{"compound": "AcCuPuO6", "space_group": "C2", "method": "r²SCAN+U", "maximum sphere-projected spin moment [μ_B]": 1.15}
{"compound": "manganotantalite (MnTa₂O₆)", "method": "r²SCAN+U", "maximum sphere-projected spin moment [μ_B]": 4.23, "stabilization energy of the best altermagnetic state over the best competing magnetic state [meV per magnetic atom]": -2.1}
{"compound": "ZnCoO(PO4)", "space_group": "P-1", "method": "r²SCAN+U", "maximum sphere-projected spin moment [μ_B]": 2.88}
{"compound": "triclinic Zn₂CrTa₂O₈", "space_group": "P1̄", "method": "r²SCAN+U", "maximum sphere-projected spin moment [μ_B]": 3.07}
{"compound": "thiospinel CoRh2S4", "space_group": "Fd-3m", "method": "r2SCAN meta-GGA", "maximum sphere-projected spin moment [μ_B]": 2.11}
{"compound": "cubic Ba₂CoTeO₆", "space_group": "Fm3̄m", "method": "r²SCAN+U", "maximum sphere-projected spin moment [μ_B]": 2.63}
{"compound": "monoclinic Sr₂CuRh₃O₈", "space_group": "Cm", "method": "r²SCAN+U", "maximum sphere-projected spin moment [μ_B]": 0.53}
{"compound": "monoclinic Rb₂KUTe₄", "space_group": "P2/m", "method": "r²SCAN+rVV10", "maximum sphere-projected spin moment [μ_B]": 1.73}